Simulation summary

With r2SCAN, we obtain for ZrAgSn in No. 186 an intrinsic resistivity at 300 K of 54.6 μΩ-cm.
Calculations on Zr4Ge2CN in No. 164 (fixed Zr4Sn2CN cell) with PBEsol yield an intrinsic resistivity at 300 K of 46.1 μΩ-cm.
With r2SCAN, we obtain for HfAgIn in No. 194 (fixed HfPdIn cell) an intrinsic resistivity at 300 K of 22.6 μΩ-cm.
Calculations on L12 YPd3 in Pm-3m with r2SCAN yield an intrinsic resistivity at 300 K of 6.9 μΩ-cm.
With r2SCAN, we obtain for KCu2As2 in I4/mmm an intrinsic resistivity at 300 K of 21.2 μΩ-cm.
Calculations on Hf2ZrVN4 in No. 187 with r2SCAN (remark: doubtful) yield an intrinsic resistivity at 300 K of 122.2 μΩ-cm.
With PBEsol, we obtain for MgPtCu2 in No. 123 an intrinsic resistivity at 300 K of 4.0 μΩ-cm.
Calculations on ScCoNiB2 in No. 119 with r2SCAN yield an intrinsic resistivity at 300 K of 9.7 μΩ-cm.
Calculations on HfZrSi2As2 in P4mm (on the lattice of HfZrGe2As2) with PBEsol yield an intrinsic resistivity at 300 K of 21.7 μΩ-cm.
Calculations on LaGa2Al2 in No. 139 with r2SCAN yield an intrinsic resistivity at 300 K of 20.8 μΩ-cm.
Calculations on TiTa2VC2 in Pm with PBEsol yield an intrinsic resistivity at 300 K of 18.4 μΩ-cm.
Calculations on PtRh3 in No. 221 with r2SCAN yield an intrinsic resistivity at 300 K of 5.9 μΩ-cm.
With r2SCAN, we obtain for Ta2VGeSi5 in C2 an intrinsic resistivity at 300 K of 39.1 μΩ-cm.
Calculations on Ba3Sr in P-6m2 with PBEsol (remark: doubtful) yield an intrinsic resistivity at 300 K of 109.2 μΩ-cm.
Calculations on Zr2S in No. 194 with PBEsol yield an intrinsic resistivity at 300 K of 48.3 μΩ-cm.
With r2SCAN, we obtain for Mo2RhIr in No. 47 an intrinsic resistivity at 300 K of 7.9 μΩ-cm.